Task: estimate the rev-vdW-DF2//r2SCAN+rVV10 result for the reaction Hf(MeCp)2Me2 → Hf(MeCp)Me2* + MeCp* (Hf(MeCp)2Me2 = dimethylbis(methylcyclopentadienyl)hafnium) at a full inhibitor layer of acetic acid (bound by AcOH → C2H3O2* + ½ H2; 7.4 per nm²) on clean W(110) (surface cell area 1.48 nm²) (remark: not checked against measurements; a surface atom is drawn up, over an unknown barrier; from a constrained structure, not a true saddle; its electronic state is in doubt; the inhibitors move aside, over an unknown barrier).
Answer: activation energy Ea referenced to the adsorbed state 9.74 eV

Q: What does transition-state theory on optB88-vdW//r2SCAN+rVV10 give for trimethylindium adsorbed on a full inhibitor layer of butanethiol (bound by BuSH → C4H9S* + ½ H2; 5.6 per nm²) on bare TiN(100) (1.78 nm² cell) (remark: not checked against measurements; its electronic state is in doubt; the reference layer relaxed to a lower form; with estimated vibrations)?
A: The log10 k_des (k_des in s⁻¹) for desorption of the intact molecule at 150 °C is 11.8 and the log10 k_des (k_des in s⁻¹) for desorption of the intact molecule at 250 °C is 12.7.

Task: estimate the transition-state theory on r2SCAN+rVV10 result for the reaction [C2H3O2]* + CoCp(CO)2 → [C2H3O2]Co(C5H5)(CO)* + CO (CoCp(CO)2 = dicarbonyl(cyclopentadienyl)cobalt) at a full inhibitor layer of acetic acid (bound by AcOH + OH* → C2H3O2* + H2O; 3.4 per nm²), less one molecule per cell, on a-SiO2 with an OH site density of 4.1 sites/nm² (1.45 nm² supercell, gas pressure 10 Pa) (remark: not checked against measurements; an unconfirmed saddle; one patch of a glass that a learned potential made; the slab has a lower form; with estimated vibrations).
Answer: Arrhenius activation energy Ea with the adsorbed state as initial state, T = 250 °C 1.84 eV, log10 of the frequency factor for reaction of the adsorbed molecule in s⁻¹ at 250 °C 12.8, log k (base 10, k in s⁻¹) for the surface reaction from the adsorbed state at 250 °C -4.9, log10 of the reverse rate constant in s⁻¹ at 250 °C 10.2 and log10 of the reaction probability at 250 °C -16.6

Task: estimate the r2SCAN+rVV10 result for the reaction OH* + OctSH → C8H17S* + H2O (OctSH = 1-octanethiol) on amorphous HfO2 with 6.7 OH per nm² (2.39 nm² cell) (remark: this method missed its lab check on barriers; a lower path may exist; one patch of a glass that a learned potential made).
Answer: activation energy Ea referenced to the adsorbed state 0.55 eV and ΔE‡ relative to the separated reactants -0.98 eV

Q: What does transition-state theory on r2SCAN+rVV10 give for MoCl5 adsorbed on a full inhibitor layer of butyltrihydroxysilane (bound by Si(nBu)(OH)3 → SiC4H11O3* + ½ H2; 5.2 per nm²) on clean Mo(110) (1.54 nm² supercell, gas pressure 10 Pa) (remark: not checked against measurements; each molecule is taken to wait as the bound ion; the adsorbed precursor is ionized, so this holds only at about one per cell; the reference layer relaxed to a lower form; with estimated vibrations)?
A: The log10 of the equilibrium fractional coverage by the intact molecule at 400 °C, ignoring reactions is -1.0.

Task: estimate the rev-vdW-DF2//r2SCAN+rVV10 result for the reaction [C2H5O]* + Hf(NMe2)4 → NMe2* + [C2H5O]Hf(NMe2)3 (Hf(NMe2)4 = tetrakis(dimethylamido)hafnium) at a full inhibitor layer of ethanol (bound by EtOH + OH* → C2H5O* + H2O; 5.7 per nm²), less one molecule per cell, on model of the native oxide film on cobalt, wurtzite CoO(0001) with bridging OH at a surface density of 5.7 nm⁻² (surface cell area 1.40 nm²) (remark: not checked against measurements; from a constrained structure, not a true saddle; this method nearly closes the oxide's gap).
Answer: ΔE‡ relative to the separated reactants 0.70 eV and activation energy Ea referenced to the adsorbed state 1.25 eV

Task: estimate the transition-state theory on HSE06-D3(BJ)//r2SCAN+rVV10 result for H2 adsorbed on a full inhibitor layer of 2,2,6,6-tetramethyl-3,5-heptanedione (enol) (bound by Hthd + OH* → C11H19O2* + H2O; 1.8 per nm²) on a-Al2O3 with an OH site density of 7.2 sites/nm² (1.11 nm² supercell, gas pressure 10 Pa) (remark: r2SCAN+rVV10 missed its lab check on layers' densities and losses; one patch of a glass that a learned potential made; the slab has a lower form).
Answer: log10 of the equilibrium fractional coverage by the intact molecule at 250 °C, ignoring reactions -8.3

Task: estimate the r2SCAN+rVV10 result for HfCl4 adsorbed on a full inhibitor layer of aniline (bound by aniline → C6H6N* + ½ H2; 3.3 per nm²), less one molecule per cell, on clean Ru(10-10) (surface cell area 0.92 nm²) (remark: r2SCAN+rVV10's magnetism here may be an artefact).
Answer: nearest-neighbour distance from the molecule's Cl to inhibitor H 2.49 Å, closest Cl···Ru contact, Cl of the molecule to Ru of the surface 2.52 Å, nearest-neighbour distance from the molecule's Hf to inhibitor N 2.21 Å, z-position of the precursor Hf relative to the top heavy atom of the undisturbed layer 1.6 Å and net QTAIM (Bader) charge of the adsorbed species -0.09 e

Task: estimate the transition-state theory on rev-vdW-DF2//r2SCAN+rVV10 result for the reaction C4H7O* + H2O → butanal + OH* at a full inhibitor layer of butanal (bound by butanal → C4H7O* + ½ H2; 5.4 per nm²) on bare Pt(111) (1.67 nm² cell, gas at 10 Pa) (remark: r2SCAN+rVV10 missed its lab check on layers' densities and losses; other bonds change too).
Answer: −kB d ln k_des/d(1/T) of the gaseous product at 250 °C 0.69 eV and lg(k_des/s⁻¹) for gaseous product desorption, T = 250 °C 11.0

Q: What does transition-state theory on r2SCAN+rVV10 give for the reaction [C4H9S]* + Ru(dmpd)2 → dmpd* + [C4H9S]Ru(dmpd) (Ru(dmpd)2 = bis(2,4-dimethylpentadienyl)ruthenium) at a full inhibitor layer of butanethiol (bound by BuSH → C4H9S* + ½ H2; 6.1 per nm²), less one molecule per cell, on bare Cu(111) (1.48 nm² cell, gas at 10 Pa) (remark: not checked against measurements; an inhibitor lifts off the surface, over an unknown barrier; from a constrained structure, not a true saddle; with estimated vibrations)?
A: The log10 of the frequency factor for reaction of the adsorbed molecule in s⁻¹ at 250 °C is 14.4 and the log k (base 10, k in s⁻¹) for the surface reaction from the adsorbed state at 250 °C is -31.5.

Q: What does HSE06-D3(BJ)//r2SCAN+rVV10 give for the reaction O-H* + Si(nPr)(OMe)3 → O-Si(nPr)(OMe)2* + MeOH (Si(nPr)(OMe)3 = trimethoxy(propyl)silane) on β-Si3N4(0001) slab carrying 6.0 OH and 6.0 NH surface groups per nm² (surface cell area 1.50 nm²) (remark: r2SCAN+rVV10 missed its lab check on barriers; a lower path may exist; the slab has a lower form)?
A: The activation energy Ea referenced to the adsorbed state is 1.21 eV and the ΔE‡ relative to the separated reactants is 0.17 eV.

Task: estimate the optB88-vdW//r2SCAN+rVV10 result for the reaction MoCl5 → MoCl3* + Cl* + Cl* (in which further bonds part too) on clean β-Mo2N-type tetragonal W2N(001) (surface cell area 1.46 nm²) (remark: r2SCAN+rVV10 missed its lab check on barriers; its electronic state is in doubt; the slab has a lower form).
Answer: activation energy Ea referenced to the adsorbed state 0.38 eV and ΔE‡ relative to the separated reactants -6.74 eV

Task: estimate the optB88-vdW//r2SCAN+rVV10 result for HfCl4 adsorbed on Si(100)-(2×1):NH2,H (one pair per dimer, NH2 confined to one side of the dimer row) (surface cell area 1.18 nm²) (remark: not checked against measurements).
Answer: E_ads of the molecule (negative = bound) -1.76 eV